Li2NiB3 (lithium nickel boride) [#11], spin-unpolarized by r²SCAN => computed band gap 0.00 eV